Computed values

Q: What does LAK on r2SCAN geometries give for an O atom (neighbours Ga at 1.84 Å (which has 4 O), In at 2.13 Å (6 O), In at 2.19 Å (6 O); 2.58 Å from the defect) at interstitial H (charge -1; as H on metal; nearest metals In at 1.8 Å, Ga at 2.6 Å, Zn at 2.7 Å, Zn at 2.7 Å and In at 2.7 Å) in amorphous indium gallium zinc oxide with an atomic ratio of In:Ga:Zn = 2:1:1 (remark: such values missed their lab check; a learned potential made the glass; usually not the lowest form at this charge; includes a lasting rearrangement of the glass)?
A: The quadrupole coupling C_Q of ¹⁷O is 4.22 MHz and the field-gradient asymmetry η is 0.80.

Q: What does scalar-relativistic MP2 give for an isolated pair of neutral K and Ir atoms (lowest electronic state found, head-on collision, by centre-of-mass energy) (remark: not checked against measurements; lacks spin-orbit coupling, which matters here; far from CCSD(T), as second order isn't enough)?
A: The distance of closest approach (at 3 eV) is 1.694 Å and the distance of closest approach (at 10 eV) is 1.520 Å.

Task: estimate the r2SCAN+rVV10 result for an isolated slab with 5 metal-atom layers built from bulk P21/c ZrO₂ in the (111) orientation (with 2 × (O replaced by 2 F) on each face per 49 Å² cell) (remark: not checked against measurements; the k-mesh can miss a band edge).
Answer: ionisation energy (mean of both faces) 8.48 eV, electron affinity (mean of both faces) 4.17 eV and calculated band gap (counting any surface states) 4.31 eV

Task: estimate the PBE0-D3(BJ)//ωB97X-D3(BJ) result for the gas-phase dissociative ionization e⁻ + VO(OMe)2 → VO(OMe)⁺ + OCH3 + 2 e⁻ (remark: not checked against measurements).
Answer: thermochemical threshold energy at 0 K 11.83 eV

Q: What does r2SCAN give for mode I cleavage on (101̄0) in Be (space group #194) (remark: this method missed its lab check; leaves out plastic flow and lattice trapping)?
A: The Griffith mode-I fracture toughness (lowest over the crack front's directions) is 1.12 MPa m^0.5 and the Griffith mode-I fracture toughness (highest over the crack front's directions) is 1.16 MPa m^0.5.

Q: What does RPBE//rev-vdW-DF2 give for surface decomposition of SiF₃CH₃* to SiF₂CH₃* + F* on the Si termination of Mo₃Si(110) (remark: the reactant is unbound in this method, so this means little)?
A: The activation barrier from the adsorbed reactant is 1.12 eV.

Task: estimate the B2GP-PLYP-D3(BJ)//ωB97X-D3(BJ) result for gaseous WSF (name: fluorosulfidotungsten) (remark: not checked against measurements).
Answer: vertical electron affinity 1.92 eV

Task: estimate the PBEsol result for halite-type Al₀.₇₅Sc₀.₂₅N with indium replacing 8.33% of the host cations (stress-free, one quasi-random Al32Sc12In4N48 cell) (remark: not checked against measurements).
Answer: lattice constant a 4.228 Å

Task: estimate the PBEsol result for Lu_Si-V_Si pair in LuSi (space group #63) (remark: the same calculation in r2SCAN missed its lab check on diffusion in compounds).
Answer: migration barrier (along a) 3.61 eV, activation energy of diffusion, formation plus migration (along a, stoichiometric crystal at 300 °C) 8.92 eV, migration barrier (along c) 2.23 eV, activation energy of diffusion, formation plus migration (along c, stoichiometric crystal at 300 °C) 7.54 eV and migration barrier counted from the lowest metastable state on its path (along c) 0.92 eV

Task: estimate the rev-vdW-DF2//r2SCAN+rVV10 result for the reaction Ru(C6H6)(chd) → Ru(chd)* + C6H6* (Ru(C6H6)(chd) = (benzene)(1,3-cyclohexadiene)ruthenium) at a full inhibitor layer of acetylacetone (enol) (bound by Hacac → C5H7O2* + ½ H2; 3.4 per nm²), less one molecule per cell, on TiN (100), bare (1.78 nm² cell) (remark: not checked against measurements).
Answer: reaction energy (from the separated reactants to the adsorbed products) 0.58 eV

Task: estimate the r2SCAN result for ScAl(110) (CsCl prototype) with randomly placed, subsequently annealed O atoms at an areal density of 7.8 per nm² (mean of 2 samples, 128 Å² surface cell) (remark: the bare face reconstructs in this cell).
Answer: mean Al-O bond length between added atoms and the substrate 1.85 Å and mean Sc-O bond length between added atoms and the substrate 2.08 Å

Task: estimate the r2SCAN+rVV10 result for HfO₂ (polar orthorhombic, Pca2_1) co-doped with Al on 12.5% and Ce on 6.25% of cation sites, with charge-compensating vacancies on 3.12% of the O sublattice (stress-free, one quasi-random Hf26Al4Ce2O62 cell, single domain, axis 1 the long one and 3 along the polarization as counted from fluorite) (remark: not checked against measurements; uncertain, as one strain is very soft).
Answer: piezoelectric constant d33 -7.2 pm/V, piezoelectric constant d31 -0.8 pm/V, piezoelectric constant d32 -2.7 pm/V, piezoelectric constant d15 -0.2 pm/V and piezoelectric constant d24 11.0 pm/V

Q: What does r2SCAN+rVV10 give for the etch step *ReO + *O → ReO2(g) (the Re is an adatom, and takes O from the terrace) on Re(0001) with 1.0×10¹⁴ O/cm² on its terrace (1.05 nm² cell)?
A: The Re-O distance at the transition state (a bond that the reaction forms) is 2.72 Å, the Re-O distance at the transition state (a bond that the reaction breaks, shortest of 3) is 2.03 Å, the Re-O distance at the transition state (a bond that the reaction breaks, longest of 3) is 2.07 Å and the lower bound on the transition state's imaginary frequency is 82 cm-1.

Task: estimate the B2GP-PLYP-D3(BJ)//ωB97X-D3(BJ) result for the reaction Mo(CO)₄(PF₃)(g) + e⁻ → Mo(CO)₃(PF₃)⁻(g) + CO(g) (remark: not checked against measurements).
Answer: thermochemical threshold energy at 0 K -0.15 eV

Q: What does LDA give for an AbA-BcB-CbC-stacked WSe₂/MoSe₂/WSe₂ heterotrilayer (bottom layer first) (sites lettered from the bottom, anions in capitals, strained to a common lattice) (remark: not checked against measurements)?
A: The valence band maximum relative to the vacuum above is -5.175 eV and the conduction band minimum relative to the vacuum above is -4.162 eV.

Task: estimate the r2SCAN result for a Ga atom (bonded to 4 O; 3.10 Å from the defect) at interstitial H (charge +1; as a hydroxyl; nearest metals Ga at 2.2 Å, Zn at 2.3 Å, Zn at 2.4 Å, In at 3.1 Å and Ga at 3.1 Å) in amorphous InGaZnO4 of low density (4.75 g/cm³) (remark: such values missed their lab check; a learned potential made the glass; includes a lasting rearrangement of the glass; the sign means little, as η is near 1).
Answer: quadrupole coupling C_Q of ⁷¹Ga 14.5 MHz and field-gradient asymmetry η 0.95

Q: What does LDA give for antipolar orthorhombic (Pbca) ZrO2 with Y on 3.12% of the cation sites, Ga on 3.12% of the cation sites and compensating vacancies on 1.56% of the O sites (stress-free, one quasi-random Zr30YGaO63 cell) (remark: not checked against measurements)?
A: The energy relative to the polar Pca21 phase is -10.6 meV per formula unit.

Task: estimate the r2SCAN result for an O atom (bonded to 2 In and 1 Zn; 3.79 Å from the defect) at an O vacancy holding one H (charge +1; as H on metal; the missing O was bonded to 1 In, 2 Ga and 1 Zn; nearest metals Ga at 1.8 Å, Zn at 2.0 Å, Ga at 2.3 Å, In at 2.6 Å and In at 3.3 Å) in amorphous In-Ga-Zn oxide (In:Ga:Zn = 2:1:3) (remark: such values missed their lab check; a learned potential made the glass).
Answer: quadrupole coupling C_Q of ¹⁷O -4.47 MHz and field-gradient asymmetry η 0.42

Task: estimate the rev-vdW-DF2 result for Ru in place of one Ir atom 4.4 Å below the Ir(111) surface.
Answer: height of Ru above the clean surface's top atoms -4.40 Å, displacement of Ru from the lattice site 0.00 Å, distance from Ru to the nearest Ir 2.71 Å, Bader charge of Ru 0.32 e and largest displacement of a host atom 0.02 Å

Q: What does transition-state theory with Eckart tunneling on ωB97M-V//ωB97X-D3(BJ) give for the reaction of Al(CH₃)₃ with H₂O₂ to form Al(CH₃)₂(OOH) and CH₄ in the gas phase (remark: this method missed its lab check on rates; overstated, as the saddle lies below the reactants)?
A: The log10 of the reaction probability per collision (100 °C, high-pressure limit) is -3.9, the log10 of the reaction probability per collision (200 °C, high-pressure limit) is -4.0, the log10 of the reaction probability per collision (300 °C, high-pressure limit) is -4.1 and the log10 of the reaction probability per collision (400 °C, high-pressure limit) is -4.1.

Task: estimate the rev-vdW-DF2//r2SCAN+rVV10 result for the reaction SiH4(g) → SiH3* + H* (dissociative adsorption; SiH3 goes to the Ge atom and H to the Si atom) at two neighbouring rebonded atoms at a step's foot (bare Si and bare Ge) on otherwise hydrogen-terminated Si(001) 2x1 surface with rebonded SB-type steps (4.73 nm² cell) (remark: r2SCAN+rVV10 missed its lab check on barriers).
Answer: activation barrier (from the adsorbed state) 0.13 eV, transition-state energy (relative to the separated reactants) -0.38 eV and reverse barrier 1.82 eV

Task: estimate the HSE06-D3//r2SCAN+rVV10 result for AlMe2Cl adsorbed on GaN(0001), with three F for every four top Ga atoms (coverage 0.95 per nm², reacted: split into AlC2H6 (on F and Ga) and Cl (on Ga), 1 Al-Cl bond opened) (remark: not checked against measurements; the slab has an unscreened polarization field; counts from the monomer, though the vapour can be largely dimers; other products may be lower).
Answer: reactive adsorption energy from the gas (negative if exothermic) -4.21 eV

Q: What does transition-state theory with Eckart tunneling on r2SCAN-D4//ωB97X-D3(BJ) give for the reaction of SiH₂Cl₂ with H₂O₂ to form SiHCl₂OOH and H₂ in the gas phase (remark: the same calculation in ωB97M-V missed its lab check on rates)?
A: The log10 of the rate constant in cm³ molecule⁻¹ s⁻¹ (100 °C, high-pressure limit) is -29.1, the log10 of the rate constant in cm³ molecule⁻¹ s⁻¹ (200 °C, high-pressure limit) is -26.1, the log10 of the rate constant in cm³ molecule⁻¹ s⁻¹ (300 °C, high-pressure limit) is -24.0 and the log10 of the rate constant in cm³ molecule⁻¹ s⁻¹ (400 °C, high-pressure limit) is -22.5.

Task: estimate the r2SCAN+rVV10 result for the etch step *TiBr + HBr(g) → *TiBr-Br + H (on 1 O) (HBr splitting its H-Br bond; once the site has reacted with 1 HBr) on clean (101) face of anatase-phase TiO₂ (1.16 nm² cell).
Answer: highest occupied level of the slab (before the step, relative to vacuum) -7.30 eV and lowest unoccupied level of the slab (before the step, relative to vacuum) -5.29 eV